Calculated properties

tetragonal HgCoC4N4Se4 (I-4), -0.8% biaxial strain in the (001) plane by r²SCAN (remark: doubtful: it relaxed to a cell whose proportions differ from the given one's by over 8%) => directional harmonic mean hole mass ⟨1/mh*⟩⁻¹ 2.219 m₀, largest local magnetic moment (spin contribution) 2.477 μ_B, E_strained − E_unstrained 0.153 meV atom⁻¹, average in-plane stress (σxx + σyy)/2 (tensile > 0) -0.141 GPa
tetragonal MnFe5Al6 (P4/mmm), +2.25% shear strain between [110] and [001] by LDA => net magnetic moment μ 0.4 μ_B/atom
Pd20AgAu3 (I4/mmm) by HSE06 (remark: doubtful: the differences between the cells may be largely numerical noise or rounding) => electronic density of states near the Fermi level (within about 0.4 eV) 0.966 states/eV per atom
Ga3BN3P (Cm), at 9 GPa by r²SCAN => electronic density of states near the Fermi level (within about 0.2 eV) 0.017 states/eV per atom
tetragonal TaTiW2 (P4_2/mmc) by TPSS (remark: doubtful: it includes the strain energy of another functional's geometry) => relative energy E_rel (reference: Fm-3m ordering) 9.213 meV atom⁻¹
tetragonal Cs2TiClBr5 (I4mm) by PET-OMat-S (machine-learned potential) => G_Hill 4.19 GPa, Young's modulus E in the Hill approximation 10.64 GPa, elastic tensor component C11 13.69 GPa, elastic tensor component C12 3.40 GPa, elastic tensor component C13 5.55 GPa, elastic tensor component C33 12.48 GPa
inverse Heusler Ti2FeGa (F-43m) by PET-OMat-S (machine-learned potential) => volume 14 Å3/atom
tetragonal BaSrCo4C4 (I422), on the lattice of SrCaCo4C4 by r²SCAN+rVV10 => electronic density of states near the Fermi level (within about 0.2 eV) 0.527 states/eV per atom
tetragonal AuBSe2 (I-42d) by PBEsol (remark: without LO-TO splitting) => top zone-centre optical mode 557 1/cm
tetragonal Tl2NiCl5 (I4mm) by r²SCAN+SOC => largest local magnetic moment (spin contribution) 0.839 μ_B, highest atom-resolved orbital moment mL in absolute value 0.020 μ_B
monoclinic Au3AgSn3 (Cm), +1% biaxial strain in the (100) plane by SevenNet-l3i5 (machine-learned potential) => E_strained − E_unstrained 0.539 meV atom⁻¹, average in-plane stress (σxx + σyy)/2 (tensile > 0) 0.385 GPa
tetragonal Cs2PdCdBr6 (I4/mmm) by HSE06 => theoretical bandgap energy 2.2 eV
tetragonal SrGeTe2 (P4/mmm) by optB88-vdW => average electron effective mass 0.14 m₀
cubic Au2CoSn (F-43m) by MACE-MPA-0 (machine-learned potential) (remark: without LO-TO splitting) => top zone-centre optical mode 136 1/cm
orthorhombic CaMg3La2Ni4 (C222) by LDA => electronic density of states near the Fermi level (within about 0.2 eV) 0.643 states/eV per atom
gamma-TiAl by LAK => volume 16 Å3/atom
monoclinic La2FeAlO6 (C2/m), +3% biaxial strain in the (001) plane, other dimensions held by MACE-MPA-0 (machine-learned potential) => E_strained − E_unstrained 24.31 meV atom⁻¹, average in-plane stress (σxx + σyy)/2 (tensile > 0) 10.36 GPa
tetragonal Nb3Cr5C4 (P4mm), spins ferromagnetic by optPBE-vdW (remark: doubtful: it includes the strain energy of another functional's geometry) => E_form -0.3 eV atom⁻¹
tetragonal Fe4MnPdPt4Ni2 (P4mm) by PBEsol => theoretical bandgap energy 0.0 eV
orthorhombic HfTi2P4 (Immm) by MACE-MPA-0 (machine-learned potential) (remark: without LO-TO splitting) => top zone-centre optical mode 329 1/cm
tetragonal PtAgCu6 (P4/mmm) by HSE06 => volume 13 Å3/atom
hexagonal CsMnBr3 (P6_3/mmc) by PBEsol (remark: not the ground state; doubtful) => directional harmonic mean hole mass ⟨1/mh*⟩⁻¹ 1.091 m₀
Co2Ir2NiAg (Amm2) by SevenNet-0 (machine-learned potential) => B0 197 GPa
monoclinic CI3F3Si (C2/m) by HSE06+BSE => lowest direct exciton binding energy 1.429 eV